Q: What does r2SCAN+rVV10 give for wurtzite ZnO alloyed with Mg at 16.7% of the cation sites (zero external stress, random alloy modelled by one Zn$_{40}$Mg$_{8}$O$_{48}$ SQS)?
A: The average Born dynamical charge of Zn transverse to the c axis is 2.05 e, the mean Z*$_{zz}$ of Zn (z ∥ c) is 2.10 e, the average Born dynamical charge of Mg transverse to the c axis is 1.90 e, the mean Z*$_{zz}$ of Mg (z ∥ c) is 1.97 e, the average Born dynamical charge of O transverse to the c axis is -2.02 e and the mean Z*$_{zz}$ of O (z ∥ c) is -2.08 e.

Q: What does r2SCAN+rVV10 give for wurtzite ZnO alloyed with Cd at 50% of the cation sites (zero external stress, random alloy modelled by one Zn$_{24}$Cd$_{24}$O$_{48}$ SQS) (remark: the gap is narrow, which makes responses unsure)?
A: The average Born dynamical charge of Zn transverse to the c axis is 2.20 e, the mean Z*$_{zz}$ of Zn (z ∥ c) is 2.20 e, the average Born dynamical charge of Cd transverse to the c axis is 2.28 e, the mean Z*$_{zz}$ of Cd (z ∥ c) is 2.28 e, the average Born dynamical charge of O transverse to the c axis is -2.24 e and the mean Z*$_{zz}$ of O (z ∥ c) is -2.24 e.

Task: estimate the r2SCAN+rVV10 result for Y-doped wurtzite Zn$_{0.67}$Mg$_{0.33}$O with Y on 12.5% of cation sites and charge-compensating vacancies on 6.25% of cation sites (zero external stress, random alloy modelled by one Zn$_{23}$Mg$_{16}$Y$_{6}$O$_{48}$ SQS).
Answer: average Born dynamical charge of Zn transverse to the c axis 2.00 e, mean Z*$_{zz}$ of Zn (z ∥ c) 2.02 e, average Born dynamical charge of Mg transverse to the c axis 1.88 e, mean Z*$_{zz}$ of Mg (z ∥ c) 2.04 e, average Born dynamical charge of Y transverse to the c axis 3.45 e and mean Z*$_{zz}$ of Y (z ∥ c) 3.58 e

Q: What does r2SCAN+rVV10 give for wurtzite-structure Al$_{0.75}$Sc$_{0.25}$N containing 8.33 at.% zinc and 8.33 at.% zirconium relative to total cations (zero external stress, random alloy modelled by one Al$_{28}$Sc$_{12}$Zr$_{4}$Zn$_{4}$N$_{48}$ SQS)?
A: The average Born dynamical charge of Zn transverse to the c axis is 1.90 e, the mean Z*$_{zz}$ of Zn (z ∥ c) is 1.99 e, the average Born dynamical charge of N transverse to the c axis is -2.79 e and the mean Z*$_{zz}$ of N (z ∥ c) is -2.98 e.

Task: estimate the r2SCAN+rVV10 result for Sn-doped wurtzite Zn$_{0.67}$Mg$_{0.33}$O with Sn on 4.17% of cation sites and charge-compensating vacancies on 4.17% of cation sites (zero external stress, random alloy modelled by one Zn$_{28}$Mg$_{16}$Sn$_{2}$O$_{48}$ SQS).
Answer: average Born dynamical charge of Zn transverse to the c axis 2.02 e, mean Z*$_{zz}$ of Zn (z ∥ c) 2.06 e, average Born dynamical charge of Mg transverse to the c axis 1.88 e, mean Z*$_{zz}$ of Mg (z ∥ c) 2.04 e, average Born dynamical charge of Sn transverse to the c axis 3.31 e and mean Z*$_{zz}$ of Sn (z ∥ c) 3.88 e

Q: What does r2SCAN+rVV10 give for wurtzite ZnO with Mg on 50% of the cation sites ((0001) film at 0% biaxial strain, one quasi-random Zn24Mg24O48 cell)?
A: The average Born dynamical charge of Zn transverse to the c axis is 1.98 e, the mean Z*$_{zz}$ of Zn (z ∥ c) is 2.02 e, the average Born dynamical charge of Mg transverse to the c axis is 1.87 e, the mean Z*$_{zz}$ of Mg (z ∥ c) is 1.95 e, the average Born dynamical charge of O transverse to the c axis is -1.92 e and the mean Z*$_{zz}$ of O (z ∥ c) is -1.99 e.

Task: estimate the r2SCAN+rVV10 result for the polar Pca2₁ phase of ZrO$_{2}$ with 9.38 cat.% Zn and compensating vacancies on 4.69% of O sites (zero external stress, random alloy modelled by one Zr$_{29}$Zn$_{3}$O$_{61}$ SQS).
Answer: average Born effective charge of Zn 2.42 e, average Born effective charge of Zr 5.28 e and average Born effective charge of O -2.63 e

Q: What does r2SCAN+rVV10 give for zinc and tungsten co-doped ZrO$_{2}$, monoclinic P21/c polymorph, 3.12% and 3.12% of cation sites respectively (zero external stress, random alloy modelled by one Zr$_{30}$ZnWO$_{64}$ SQS)?
A: The average Born effective charge of Zn is 2.66 e, the average Born effective charge of Zr is 5.32 e, the average Born effective charge of W is 6.80 e and the average Born effective charge of O is -2.64 e.

Q: What does r2SCAN+rVV10 give for wurtzite-type ZnO ((0001) film, ε$_{xx}$ = ε$_{yy}$ = -2%)?
A: The average Born dynamical charge of Zn transverse to the c axis is 2.06 e, the mean Z*$_{zz}$ of Zn (z ∥ c) is 2.16 e, the average Born dynamical charge of O transverse to the c axis is -2.06 e and the mean Z*$_{zz}$ of O (z ∥ c) is -2.16 e.

Q: What does r2SCAN+rVV10 give for wurtzite Zn$_{0.67}$Mg$_{0.33}$O alloyed with Ca at 8.33% of the cation sites (zero external stress, random alloy modelled by one Zn$_{28}$Mg$_{16}$Ca$_{4}$O$_{48}$ SQS)?
A: The average Born dynamical charge of Zn transverse to the c axis is 2.01 e, the mean Z*$_{zz}$ of Zn (z ∥ c) is 2.04 e, the average Born dynamical charge of Mg transverse to the c axis is 1.88 e, the mean Z*$_{zz}$ of Mg (z ∥ c) is 1.96 e, the average Born dynamical charge of Ca transverse to the c axis is 2.22 e and the mean Z*$_{zz}$ of Ca (z ∥ c) is 2.29 e.

Task: estimate the r2SCAN+rVV10 result for wurtzite ZnO with Na on 4.17% of the cation sites and Y on 4.17% of the cation sites (stress-free, one quasi-random Zn44Na2Y2O48 cell).
Answer: average Born dynamical charge of Zn transverse to the c axis 2.07 e, mean Z*$_{zz}$ of Zn (z ∥ c) 2.11 e, average Born dynamical charge of Na transverse to the c axis 1.02 e, mean Z*$_{zz}$ of Na (z ∥ c) 1.05 e, average Born dynamical charge of Y transverse to the c axis 3.38 e and mean Z*$_{zz}$ of Y (z ∥ c) 3.58 e

Task: estimate the r2SCAN+rVV10 result for wurtzite Zn0.67Mg0.33O with La on 12.5% of the cation sites and compensating vacancies on 6.25% of the cation sites (stress-free, one quasi-random Zn23Mg16La6O48 cell).
Answer: average Born dynamical charge of Zn transverse to the c axis 2.00 e, mean Z*$_{zz}$ of Zn (z ∥ c) 2.03 e, average Born dynamical charge of Mg transverse to the c axis 1.92 e, mean Z*$_{zz}$ of Mg (z ∥ c) 2.04 e, average Born dynamical charge of La transverse to the c axis 3.89 e and mean Z*$_{zz}$ of La (z ∥ c) 3.86 e